First-principles data

* Li2CaPbCl6 (R3), +1.5% uniaxial strain along [0001]: HSE CBM effective mass 1.08 m_0
* Hf2GeSiO8 (P-4m2), under biaxial strain of +1% in the (001) plane: DFT-LDA CBM effective mass 0.61 m_0
* AuAgC4N4 (P2/c): GGA-PBEsol CBM effective mass 1.01 m_0
* Sc3Y2Ga2N7 (R3m), under biaxial strain of +1.2% in the (0001) plane: GGA-PBEsol CBM effective mass 0.35 m_0
* C5H4N2O2 (P21/m), under 3 GPa: r2SCAN+rVV10 (remark: doubtful) CBM effective mass 2.94 m_0
* C7H5I2NO2 (P-1): r2SCAN+D3(BJ) (remark: doubtful) CBM effective mass 6.99 m_0
* MgCdBe2Se4 (P3m1): GGA-PBEsol CBM effective mass 0.17 m_0
* CBrN (Imm2): EV93 CBM effective mass 0.82 m_0
* Li2TaBiO6 (R3): revTPSS CBM effective mass 0.72 m_0
* LiAlSe2 (Aem2): GGA-PBEsol CBM effective mass 0.30 m_0
* PbS (P63mc), under biaxial strain of -2% in the (0001) plane: r2SCAN+rVV10 CBM effective mass 0.19 m_0 [experiment: unstrained PbS (Fm-3m): electron mass = 0.1 m_e]
* C14H12N2O4 (P-1): r²SCAN (remark: doubtful) CBM effective mass 3.08 m_0
* BaPbHf2O6 (Pmm2), +6.75% shear strain between [001] and [010]: r²SCAN CBM effective mass 0.94 m_0
* Cs3H2F (Cmcm): rSCAN CBM effective mass 0.65 m_0
* Rb2PtC6N6 (P-31m), with the lattice vectors of K2PtC6N6: GGA-PBEsol CBM effective mass 4.71 m_0
* C16H12N8Te2 (P-1): HSE06+D3 (remark: doubtful) CBM effective mass 5.39 m_0
* Cd2Ge2PAs3 (C2): r²SCAN CBM effective mass 0.03 m_0
* Cl (Pbca): HSE12s CBM effective mass 2.64 m_0
* MgCdZn2O4 (R3m), (11-20) plane strained biaxially by +3%, remaining dimensions unchanged: SCAN CBM effective mass 0.19 m_0
* Kr (Fm-3m), under 6 GPa: r2SCAN+D3(BJ) CBM effective mass 0.36 m_0 [experiment: Kr (solid, Fm-3m) at ambient pressure: electron mass = 0.5 m_e (from Wannier series of methyl iodide impurity, impurity absorption spectra)]
* CS2 (Cmce), under 0.5 GPa: MS1 (remark: doubtful) CBM effective mass 1.25 m_0
* LaGaWO6 (P312): GGA-PBEsol CBM effective mass 0.82 m_0
* Zn2SSe (Cm), uniaxial strain ε = -0.5% along [100]: DFT-LDA CBM effective mass 0.13 m_0
* CB4Cl6O (R3m): HSE06+D3 (remark: doubtful: the result may have an error that comes from the set-up or the analysis) CBM effective mass 2.53 m_0
* K3Li2Nb5O15 (P4/mbm), under biaxial strain of -1.5% in the (110) plane: r²SCAN CBM effective mass 0.55 m_0
* SnPtS4 (P-3m1): rev-vdW-DF2 (remark: doubtful: the gap is so narrow that the bands may be inverted) CBM effective mass 0.55 m_0
* CdSnSeTe (P63mc): vdW-DF CBM effective mass 0.15 m_0
* Li2MgCdSb2 (P-4m2): r²SCAN CBM effective mass 0.17 m_0
* LaCuOS (P4/nmm): GGA-PBEsol (remark: doubtful) CBM effective mass 0.62 m_0
* WSe2 (P-6m2), shear strain of +1.8% between the [11-20] and [1-100] directions: r2SCAN+rVV10 (remark: doubtful) CBM effective mass 0.53 m_0
* Cd2Mg4S5Se (P3m1), shear strain of +4.5% between the [11-20] and [0001] directions: MS0 CBM effective mass 0.28 m_0
* SrMg2P2O8 (R-3), with the lattice vectors of SrMg2As2O8: r²SCAN CBM effective mass 0.43 m_0